## otherwise H-terminated 4H-SiC(000$\bar{1}$), reaction C2H4(g) → C2H4* (addition to dangling bonds; one C atom bonds to the bare site) at a bare C atom, a neighbouring C bears H, 0.98 nm² cell
RPBE//r2SCAN+rVV10 results
remark: not checked against measurements
adsorption energy before reaction (negative if bound): 0.15 eV
reaction energy (from the separated reactants to the product): -0.11 eV

## lone Ag atom on unsupported monolayer 1H-MoS$_2$ with one S vacancy on the upper face, under 6% in-plane biaxial tension
HSE06+rVV10 on r2SCAN+rVV10 geometries results
remark: not checked against measurements; from below, a trap on the path costs more to leave
barrier to pass through the sheet from where it lands (from above): 1.69 eV
barrier to pass through the sheet from where it lands (from below): 0.78 eV

## L12 ScPd3 [Pm-3m], (001) top surface, current in that plane and perpendicular to [100], single crystal with fully diffuse surfaces
r2SCAN + a Boltzmann size-effect model results
remark: not checked against measurements; its bulk resistivity comes from a calculation that missed its lab check
thin-film resistivity at 295 K (5 nm thick): 19.4 μΩ cm
thin-film resistivity at 295 K (10 nm thick): 15.2 μΩ cm
thin-film resistivity at 295 K (20 nm thick): 13.0 μΩ cm

## bare monoclinic WO3(001)
r2SCAN ΔSCF on r2SCAN+rVV10 geometries results
remark: its lab check passed, but had no case like this; its calibration, in a metal, may not carry over
core-level W 4f7/2 binding energy (interior line, about 8 Å deep, from the vacuum level, calibrated to one measured line): 41.65 eV

## Zn–O scission by OH⁻(aq) in a cluster model of In, Ga, Zn or Sn oxide such as IGZO or ITO (Zn(OH)(H$_2$O)$_2$–OZn(OH)(H$_2$O)$_2$), 3 further explicit waters, etchant at 1 mol/L, hydrolysis
PBE0-D3(BJ)/SMD//B3LYP-D4 results
remark: this method missed its lab check; the change with temperature is unreliable; the metal has fewer neighbors than in many solids, so may react far more easily than its film; the metal may hold too few waters; ωB97M-V's barriers on metals are below measured ones; forms with a further bridge, which can be much lower, were left out
log10 of the Eyring rate per bond in s⁻¹ (80 °C, 1 mol/L of etchant): 6.0

## the gas-phase ion-pair formation e⁻ + CF3O → CF3⁺ + O⁻ + e⁻, parent molecule: trifluoromethoxy radical
CCSD(T)//ωB97X-D3(BJ) results
remark: not checked against measurements
thermochemical threshold energy at 0 K: 11.79 eV

## an isolated pair of neutral S and As atoms, lowest electronic state found, relative to the separate atoms
scalar-relativistic r2SCAN results
remark: not checked against measurements
interaction energy (0.2 Å apart): 9924.1 eV
interaction energy (0.25 Å apart): 6141.3 eV
interaction energy (0.3 Å apart): 3969.0 eV
interaction energy (0.35 Å apart): 2692.3 eV
interaction energy (0.4 Å apart): 1909.9 eV
interaction energy (0.45 Å apart): 1406.1 eV

## SrTiO$_3$ in the perovskite structure with 1 La and 1 Al substituting for Sr and Ti, respectively, per 4 f.u., lowest arrangement found, (001) film clamped to the lattice of SrRuO3, space group P1, pseudocubic axes a ≤ b
GGA-PBEsol results
remark: the same calculation in r2SCAN+rVV10 missed its lab check; for one orientation of the dopants; the cell is polar, so this may be a frozen ferroelectric's response; r2SCAN+rVV10 missed a lab check of how strain shifts anatase's soft mode; omits the quantum motion that keeps real SrTiO3 non-polar
soft-mode frequency along a: 30 cm-1
soft-mode frequency along b: 30 cm-1
soft-mode frequency along c: 119 cm-1
soft-mode share of the ionic permittivity along a: 0.16
soft-mode share of the ionic permittivity along b: 0.55
soft-mode share of the ionic permittivity along c: 0.10

## monoclinic hafnium oxide, vacancy–W complex (VHf–WHf), charge -2, atom: O with 1 W at 1.77 Å and 1 Hf at 2.13 Å, 1.8 Å from the defect
PBEsol ΔSCF on r2SCAN geometries results
remark: such values missed their lab check
core-level O 1s binding-energy shift (relative to the same site in the perfect crystal): 0.36 eV
core-level O 1s binding-energy shift (relative to the mean over O's sites in the perfect crystal): 0.12 eV

## a free-standing (10-10) film of 6 cation layers cut from wurtzite (P63mc) ZnO, 2×1 cell, with 3 H2O taken up on each face per 34 Å² cell
r2SCAN+rVV10 results
remark: this method missed its lab check
surface energy (mean of both faces, relative to the crystal and free H2O at 0 K): -0.50 J/m²
energy change from the bare film (per H2O taken up, negative if favorable): -1.252 eV

## pristine Ru(0001), HfCl4 adsorbed on a full inhibitor layer of butanal (bound by butanal → C4H7O* + ½ H2; 3.8 per nm²), less one molecule per cell,, 1.57 nm² cell
optB88-vdW//r2SCAN+rVV10 results
remark: not checked against measurements; the inhibitors move aside, over an unknown barrier
molecular adsorption energy (negative if bound): -2.09 eV

## second intermediate in the aqueous cleavage of the Si-O bond of SiF3-OSi(CH3)3 (a cluster model of a silylated oxide or low-k film) by OH⁻, 3 further explicit waters, etchant at 1 mol/L, associative path; at this point: adduct
ωB97M-V/SMD//B3LYP-D4 results
Si-O Wiberg bond order (bond to the leaving group): 0.61
intrinsic atomic orbital charge on the central Si: 1.93 e
intrinsic atomic orbital charge on the leaving O: -1.03 e

## Ga(C$_2$H$_3$N)(H$_2$O)$_5$³⁺ (aq), octahedral, singlet, ligand bound by 1 N; ligand, in any protonation state: acetonitrile
ωB97M-V/SMD//B3LYP-D4 with no outer waters results
HOMO energy: -13.043 eV
LUMO energy (may be a diffuse state): 0.113 eV
continuum solvation energy: -1839.6 kJ/mol
dipole moment (about the center of mass): 6.69 D

## isolated neutral He–Ag atom pair, lowest electronic state found, relative to the separate atoms
scalar-relativistic MP2 results
remark: not checked against measurements
interaction energy (2.2 Å apart): 0.315 eV
interaction energy (2.4 Å apart): 0.190 eV
interaction energy (2.6 Å apart): 0.111 eV
interaction energy (2.8 Å apart): 0.063 eV

## amorphous phase of In-Ga-Zn-O with 5:1:3 cation stoichiometry, O atom (neighbours In at 2.12 Å (which has 6 O), In at 2.12 Å (4 O), In at 2.14 Å (4 O), In at 2.23 Å (6 O); 2.61 Å from the defect) at an O vacancy (charge +1; the missing O was bonded to 4 In; nearest metals In at 2.0 Å, In at 2.3 Å, In at 2.4 Å, In at 2.6 Å and In at 3.7 Å)
r²SCAN results
remark: a learned potential made the glass; it may ionize in a larger cell; this form is never the stable one in HSE06
net s spin on the atom (in its PAW sphere): 0.008 electrons
net p spin on the atom (in its PAW sphere): 0.060 electrons

## low-density a-InGaZnO$_4$ model with ρ = 5.53 g·cm⁻³, In atom (bonded to 5 O; 3.22 Å from the defect) at an O vacancy holding one H (charge -1; as H on metal; the missing O was bonded to 1 Ga and 3 Zn; nearest metals Zn at 2.0 Å, Ga at 2.2 Å, Zn at 2.5 Å, Zn at 2.5 Å and Zn at 2.7 Å)
HSE06 on r2SCAN geometries results
remark: such values missed their lab check, which had only other elements; a learned potential made the glass; it may ionize in a larger cell; metals trap two of the electrons, and in HSE06 such forms are almost never as stable as charge +1
quadrupole coupling C_Q of ¹¹⁵In: -228 MHz

## near-interface H interstitial at Al$_2$O$_3$ on GaN(0001), 2.0 Å into the amorphous Al2O3 from interface 2, the N face, (000-1), of GaN against Al2O3, bonded to 1 O at charge +1, bonded to 2 Al at charge -1, Fermi level at the VBM of GaN, against H2 molecules
HSE06 results
remark: one site in one model; its depth differs with its charge; not checked against measurements
formation energy (charge -1): 3.58 eV

## bare Ir(111) surface, Cl atom (bonded to 3 Ir of the surface) of reacted SiMe2Cl2 (split into C2H6ClSi (on Ir) and Cl (on Ir)), coverage 0.98 per nm²
r2SCAN ΔSCF on r2SCAN+rVV10 geometries results
remark: its lab check passed, but had no case like this; other products may be lower
core-level Cl 2p3/2 binding energy (from the Fermi level, calibrated to one measured line): 198.78 eV

## an isolated pair of neutral O and Ge atoms, lowest electronic state found, the interaction energy over the bare nuclei's repulsion
scalar-relativistic r2SCAN results
remark: not checked against measurements
screening function (0.45 Å apart): 0.0855
screening function (0.5 Å apart): 0.0690
screening function (0.6 Å apart): 0.0464
screening function (0.7 Å apart): 0.0321
screening function (0.8 Å apart): 0.0223
screening function (0.9 Å apart): 0.0143

## gas-phase dissociative electron attachment e⁻ + SiH(NHtBu)2 → SiH(NHtBu)⁻ + NHtBu
B2GP-PLYP-D3(BJ)//ωB97X-D3(BJ) results
remark: not checked against measurements
thermochemical threshold energy at 0 K: 2.57 eV

## an isolated pair of neutral Ru and Tl atoms, lowest electronic state found, head-on collision, by centre-of-mass energy
scalar-relativistic MP2 results
remark: not checked against measurements; lacks spin-orbit coupling, which matters here
distance of closest approach (at 1 eV): 2.036 Å
distance of closest approach (at 100 eV): 1.247 Å

## Ga-site Ge near the a-Al$_2$O$_3$/a-InGaZnO$_4$ interface, 2.2 Å into the amorphous InGaZnO4 from interface 1
HSE06 results
remark: one site in one model; shallow levels aren't counted
stable charge across the gap of amorphous InGaZnO4: 1 e

## N(CH$_3$)$_3$ overlayer on W(110), 1.14 nm² cell
rev-vdW-DF2 results
work function (3.5 per nm²): 2.62 eV
mean Bader charge per adsorbate (3.5 per nm²): -0.08 e

## OH-terminated amorphous SiO$_2$ (4.1 OH nm⁻²), tetrakis(dimethylamido)zirconium adsorbed on a full inhibitor layer of bis(dimethylamino)dimethylsilane (bound by SiMe2(NMe2)2 + H* → SiC4H12N* + C2H7N; 2.1 per nm²), less one molecule per cell,, 1.45 nm² cell, gas at 10 Pa
transition-state theory on r2SCAN+rVV10 results
remark: not checked against measurements; one patch of a glass that a learned potential made; the reference layer relaxed to a lower form; the slab has a lower form; with estimated vibrations
log10 of the equilibrium fractional coverage by the intact molecule, ignoring reactions (250 °C): -8.5

## gas-phase oxidative addition MoCp(CO)(NO) + CH4 → MoH(CH3)Cp(CO)(NO)
ωB97M-V//ωB97X-D3(BJ) (ωB97X-V for some structures) results
Eckart tunneling factor at the highest transition state (100 °C): 1
Eckart tunneling factor at the highest transition state (200 °C): 0.98
Eckart tunneling factor at the highest transition state (300 °C): 0.97
Eckart tunneling factor at the highest transition state (400 °C): 0.97

## MoOCl$_4$ adsorbed at the bare (110) facet of NiAl, coverage 1.08 per nm², intact
r2SCAN+rVV10 results
remark: at best metastable, as a reacted form is lower in r2SCAN+rVV10
deformation energy of the surface: 0.39 eV
deformation energy of the adsorbate: 2.91 eV
interaction energy of the deformed adsorbate and surface: -6.51 eV
nonlocal dispersion term of the adsorption energy: -0.61 eV
zero-point energy change on adsorption: -0.01 eV
highest harmonic wavenumber of the adsorbate: 629 cm-1

## (0001) surface of β-Si$_3$N$_4$ terminated by NH$_2$ (6.0 nm⁻²) and NH (6.0 nm⁻²), etch step (*N)2(*NH)HfF + H2O(g) → (*N)2HfF(OH)···*NH2 (H2O adding across the Hf-N back bond (to *NH); Hf in place of the reacting Si atom; the site also has a dative bond to *NH), 1.50 nm² cell
transition-state theory on HSE06-D3(BJ)//r2SCAN+rVV10 results
remark: r2SCAN+rVV10 missed its lab check on barriers
log10 of the rate of crossing the barrier in s⁻¹ (from the gas at 1 Torr, per free site, 25 °C): 4.2
log10 of the rate of crossing the barrier in s⁻¹ (from the gas at 1 Torr, per free site, 250 °C): 3.0
log10 of the rate of crossing the barrier in s⁻¹ (from the gas at 1 Torr, per free site, 600 °C): 2.5
log10 of the rate constant of crossing the barrier in s⁻¹ (from the adsorbed state, 25 °C): 5.9
log10 of the rate constant of crossing the barrier in s⁻¹ (from the adsorbed state, 250 °C): 9.0
log10 of the rate constant of crossing the barrier in s⁻¹ (from the adsorbed state, 600 °C): 10.7

## nonstoichiometric perovskite SrTiO$_3$ missing 1 Ti and 2 O per 8-formula-unit supercell, lowest arrangement found, stress-free, space group P1, pseudocubic axes a ≤ b ≤ c, single domain at 0 K and fixed strain
GGA-PBEsol results
remark: the same calculation in r2SCAN+rVV10 missed its lab check; the cell is polar, so this may be a frozen ferroelectric's response; omits the quantum motion that keeps real SrTiO3 non-polar
permittivity between fields of ±1 MV/cm (along a): 108
polarization induced by 1 MV/cm (along a, in the stiffer sense): 9.13 μC/cm²
energy density stored at 1 MV/cm (along a, in the stiffer sense): 4.10 J/cm³
polarization induced by 1 MV/cm (along a, in the softer sense): 9.77 μC/cm²
energy density stored at 1 MV/cm (along a, in the softer sense): 4.52 J/cm³

## clean TiN(100), bis(cyclopentadienyl)ruthenium adsorbed, 1.16 nm² cell
transition-state theory on rev-vdW-DF2//r2SCAN+rVV10 results
remark: not checked against measurements
Arrhenius activation energy of molecular desorption (250 °C): 0.51 eV
log10 of the rate constant of molecular desorption in s⁻¹ (150 °C): 9.9
log10 of the rate constant of molecular desorption in s⁻¹ (250 °C): 11.1
log10 of the rate constant of molecular desorption in s⁻¹ (350 °C): 11.8
log10 of the rate constant of molecular desorption in s⁻¹ (450 °C): 12.4

## amorphous phase of In-Ga-Zn-O with 2:1:1 cation stoichiometry, In atom (bonded to 6 O; 3.76 Å from the defect) at an O vacancy (charge +2; the missing O was bonded to 1 In, 1 Ga and 1 Zn; nearest metals Ga at 2.1 Å, Zn at 2.1 Å, In at 2.3 Å, In at 3.7 Å and In at 3.8 Å)
LAK on r2SCAN geometries results
remark: such values missed their lab check, which had only other elements; a learned potential made the glass; the sign means little, as η is near 1
quadrupole coupling C_Q of ¹¹⁵In: 86 MHz

## vacancy-compensated antipolar Pbca-HfO$_2$ (12.5 cation% Y, 6.25 cation% Si, 3.12% of O sites vacant), stress-free, one quasi-random Hf26Y4Si2O62 cell
GGA-PBEsol results
remark: not checked against measurements
shortest edge of the pseudocubic cell: 5.026 Å
middle edge of the pseudocubic cell: 5.055 Å
longest edge of the pseudocubic cell: 5.255 Å

## anatase TiO2 with 1 Al for Ti and 1 V for Ti in 16 formula units, lowest arrangement found, stress-free, space group P1, the ideal anatase cell's axes a ≤ b
LDA results
remark: not checked against measurements; the cell is polar, so this may be a frozen ferroelectric's response; includes local shifts around the defects
ionic polarization from formal charges: 3.5 μC/cm²